Computed values

## clinoenstatite (MgSiO₃)
GW (G₀W₀@r²SCAN) results
calculated band gap: 8.4 eV
experiment: MgSiO3 (enstatite, Pbca): band gap = 8.8 eV (300 K, normal-incidence specular reflectance)